Computed values

compound & symmetry & theory & one-dimensional r.m.s. amplitude of vibration of strontium atoms at 0 K [Å] & one-dimensional r.m.s. amplitude of vibration of aluminum atoms at 0 K [Å] & one-dimensional r.m.s. amplitude of vibration of silicon atoms at 0 K [Å] \\
\hline
Sr₃Al₂Si₂ & Immm & DFT-r2SCAN & 0.045 & 0.056 & 0.057 \\